Calculated properties

Ta5NiGa3 (P6_3/mcm, #193) was studied in r2SCAN (remark: the magnetic order is undecided), where its largest atomic moment equals 0.29 μB, its magnetisation equals 0.00 T, its size of the spin polarisation at Fermi level equals 0.00 % and its lead of parallel spins over the best other order equals -3 meV per magnetic atom. Within r2SCAN, CoFe2TeSe2 (Pmmn, #59) is found to have a largest atomic moment of 3.14 μB, a magnetisation of 0.00 T and a lead of parallel spins over the best other order of -190 meV per magnetic atom. Within r2SCAN, Co17Al15 (P4/mmm, #123) is found to have a largest atomic moment of 2.18 μB, a magnetisation of 0.00 T, a size of the spin polarisation at Fermi level of 0.00 % and a lead of parallel spins over the best other order of -5 meV per magnetic atom. Within r2SCAN, ScZrNb13 (I4mm, #107) (remark: the magnetic order is undecided) is found to have a largest atomic moment of 0.18 μB, a magnetisation of 0.02 T, a size of the spin polarisation at Fermi level of 2 % and a lead of parallel spins over the best other order of 1 meV per magnetic atom. Within r2SCAN, TiFe3Co8Al4 (Pm-3m, #221) is found to have a largest atomic moment of 2.96 μB, a magnetisation of 1.01 T, a size of the spin polarisation at Fermi level of 99 % and a lead of parallel spins over the best other order of 137 meV per magnetic atom. Pd3AuO4 (Cmmm, #65) was studied in r2SCAN, where its largest atomic moment equals 0.34 μB, its magnetisation equals 0.00 T, its size of the spin polarisation at Fermi level equals 0.00 % and its lead of parallel spins over the best other order equals -22 meV per magnetic atom. Zn4MnO5 (I-4m2) was studied in r2SCAN+U, where its largest atomic moment equals 3.99 μB, its magnetisation equals 0.00 T and its lead of parallel spins over the best other order equals -169 meV per magnetic atom. Co3NiB2 (Pma2) was studied in r2SCAN, where its largest atomic moment equals 1.49 μB, its magnetisation equals 0.00 T, its size of the spin polarisation at Fermi level equals 0.00 % and its lead of parallel spins over the best other order equals -11 meV per magnetic atom. Within r2SCAN, Ba2HfNbO6 (Fm-3m) (remark: the magnetic order is undecided) is found to have a largest atomic moment of 0.18 μB, a magnetisation of 0.00 T, a size of the spin polarisation at Fermi level of 0.00 % and a lead of parallel spins over the best other order of -4 meV per magnetic atom. SrPbMn2Si2O9 (Pca2_1, #29) was studied in r2SCAN+U, where its largest atomic moment equals 3.32 μB, its magnetisation equals 0.00 T and its lead of parallel spins over the best other order equals -2.3 meV per magnetic atom. Within r2SCAN, KV6S8 (P-3, #147) is found to have a largest atomic moment of 1.85 μB, a magnetisation of 0.00 T and a lead of parallel spins over the best other order of -158.9 meV per magnetic atom. Within r2SCAN+U, Ni5HfO4(BO3)2 (Pnma, #62) is found to have a largest atomic moment of 1.70 μB, a magnetisation of 0.00 T and a lead of parallel spins over the best other order of -16 meV per magnetic atom. Ti3VRu (R3m, #160) was studied in r2SCAN, where its largest atomic moment equals 1.50 μB, its magnetisation equals 0.00 T, its size of the spin polarisation at Fermi level equals 0.00 % and its lead of parallel spins over the best other order equals -19 meV per magnetic atom. Within r2SCAN+U, Mg4Ni6Ge2AsO16 (R3m, #160) (remark: the magnetic order is undecided) is found to have a largest atomic moment of 1.68 μB, a magnetisation of 0.03 T, a size of the spin polarisation at Fermi level of 52 % and a lead of parallel spins over the best other order of -22 meV per magnetic atom. α-Sr2VO4 (I4/mmm, #139) was studied in SCAN (remark: the magnetic order is undecided), where its largest atomic moment equals 0.78 μB, its magnetisation equals 0.13 T, its size of the spin polarisation at Fermi level equals 98 % and its lead of parallel spins over the best other order equals -1 meV per magnetic atom. YMg9 (R-3m, #166) was studied in r2SCAN (remark: the magnetic order is undecided), where its largest atomic moment equals 0.08 μB, its magnetisation equals 0.01 T, its size of the spin polarisation at Fermi level equals 3 % and its lead of parallel spins over the best other order equals 1 meV per magnetic atom.